formula; space group; case; method; remark; result
PtPdRb4H4; Cmmm; -; optB88-vdW; -; electron effective mass m* 0.33 mₑ
In5P3AsSb; Cm; +1.5% (001) biaxial strain; PET-MAD-S 1.6 (machine-learned potential); without LO-TO splitting; highest optical phonon frequency at Γ 315 cm⁻¹
Zn2Co2Ge; P-3m1; [11-20] axis strained uniaxially by -2.4%; HSE06; -; volume 13.2 Å³/atom
Ti2Au; I4/mmm; -; PBEsol; -; "mass density 9.799 g cm⁻³; average nearest-neighbor distance 2.799 angstrom; lattice parameter a 2.985 angstrom; lattice parameter c 11.14 angstrom; ⟨d⟩ from the Au site to its 8 NNs 2.822 angstrom"
K2Li2ZrSe4; C2/m; -; PET-OMat-S (machine-learned potential); without LO-TO splitting; highest optical phonon frequency at Γ 406 cm⁻¹
Al2BP3; I-4m2; -; HSE06; -; calculated minimum vertical band gap 1.902 eV
AlAuHf; F-43m; -; PBEsol; doubtful; "direction-averaged optical dielectric constant 20.94; mean κ_lat (T = 300 K) 31.20 W m-1 K-1; mean phonon thermal conductivity κph at 300 K, excluding phonon-isotope scattering 31.42 W m-1 K-1; isotropically averaged refractive index n(λ → ∞) 4.576"
HgCs2Po2; C2/m; [001] axis strained uniaxially by +0.5%; PBEsol; without LO-TO splitting; highest optical phonon frequency at Γ 170 cm⁻¹